DFT results

formula & symmetry & case & functional & remark & result \\
\hline
nitrided SiO$_{2}$ on the (0001) and (000-1) faces of 4H-SiC & - & C atom (bonded to 1 O at 1.43 Å and 3 Si at 1.90 to 1.95 Å; 3.0 Å from the defect's centre; 0.8 Å into the 4H-SiC from the interface at the C face (000-1) of 4H-SiC) at interstitial H (charge +1; at the interface at the C face (000-1) of 4H-SiC) in a stack & r2SCAN ΔSCF on HSE06 geometries & atoms' shifts narrowly missed their lab check; one small model of the interface & C 1s BE shift vs. the same atom without the defect 0.53 eV \\
sphalerite-type GaN with Zn and Sn occupying 25% and 25% of the cation sublattice, respectively & - & no applied stress, one SQS realization with cell contents Ga$_{24}$Zn$_{12}$Sn$_{12}$N$_{48}$ & GGA-PBEsol & the same calculation in HSE06 missed its lab check & calculated band gap (counting any defect levels) 0.0 eV \\
Pd2Al3 & P-3m1 & cleavage on the (11-20) plane, D513 structure & r²SCAN & this method missed its lab check; leaves out plastic flow and lattice trapping & ideally brittle (Griffith) mode I toughness, minimised over crack front orientation 0.78 MPa m^0.5; mode I critical stress intensity factor from the Griffith criterion, maximized over crack-front directions 0.80 MPa m^0.5 \\
amorphous SiO$_{2}$ bearing 4.1 OH groups per square nanometer & - & C atom (in C2H8NOSi; bonded to 3 H and N; one of 2 alike) of the adsorbed product of the step O-SiH(NMe2)2* + H2O → O-SiH(NMe2)(OH)* + HNMe2 (earlier: SiH(NMe2)3 binds at O-H and loses NMe2 as HNMe2), adsorption density 0.69 nm⁻² & HSE06 ΔSCF on r2SCAN+rVV10 geometries & not checked against measurements; one small patch, and a learned potential made the glass; the surface is metastable, as it has a lower form; the product may have lower forms & C 1s CLS (ref.: C bonded to 3 H and N in SiH(NMe2)3 gas) 0.21 eV \\